Simulation summary

1. isolated Ni adatom at a close-packed step edge of Au(100): transition-state theory on r2SCAN+rVV10 (remark: this method missed its lab check on barriers) single-path rate of terrace migration by hopping at 25 °C 0.0014 s⁻¹, single-path rate of terrace migration by hopping at 100 °C 1.8 s⁻¹, single-path rate of terrace migration by hopping at 250 °C 6500 s⁻¹, single-path rate of terrace migration by hopping at 400 °C 610000 s⁻¹
2. single indium adatom at the B-type step edge, with its triangular microfacet, on palladium (111): transition-state theory on RPBE with PBEsol's prefactor (remark: the same calculation in r2SCAN+rVV10 missed its lab check on barriers; the slab's magnetism may be an artefact; only a scale, as the barrier is under 3 kT) single-path rate of terrace migration by hopping at 100 °C 1.2e+11 s⁻¹, single-path rate of terrace migration by hopping at 250 °C 2.4e+11 s⁻¹, single-path rate of terrace migration by hopping at 400 °C 3.5e+11 s⁻¹